Calculated properties

gaseous CoCp(CO)(thf)⁻, doublet, in loosely held pieces, anion of: carbonyl(cyclopentadienyl)(tetrahydrofuran)cobalt by ωB97X-D3(BJ) → Co Hirshfeld charge -0.06 e, Co Hirshfeld spin population 1.33